First-principles data

With GGA-PBEsol, we obtain for a 2D sheet of B8C4TeSe3 (remark: doubtful: the cell and its end members may not have kept one structure) a mixing enthalpy ΔH_mix with respect to B2CTe and B2CSe in the same 2D structure of -5.964 meV atom⁻¹.